Simulation summary

compound & system & functional & remark & result \\
\hline
Mo at the Σ11 STGB (boundary plane (113), tilt axis [1$\bar{1}$0]) in fcc Cu & sitting substitutionally on Cu positions, solute excess counted as 3.14 solute atoms per nm² & LDA + Landauer transport & the same calculation in r2SCAN missed its lab check on pure metals' clean boundaries; what a magnetic solute adds depends strongly on the functional; the functionals differ on the solute's moment; may not be converged; its magnetic state is unsure & specific resistance, ↑ spin channel only 1.91 fΩ m²; spin-down RA product 1.91 fΩ m² \\
am-Al$_{2}$O$_{3}$ with a surface OH concentration of 7.2 per nm² & surface Al atom (bonded to 2 O, and to 2 F of the adsorbate; 0.5 Å below the adsorbate-free surface's top heavy atom) beside reacted F2 (split into 2 × F (on Al)), adsorption density 0.90 nm⁻² & PBEsol ΔSCF on r2SCAN+rVV10 geometries & its lab check passed, but had no case like this; one small patch, and a learned potential made the glass; the surface is metastable, as it has a lower form; its calibration, in a metal, may not carry over; other products may be lower & Al 2p3/2 XPS binding energy referred to the vacuum level of the surface before adsorption and calibrated to a single measured peak 79.87 eV \\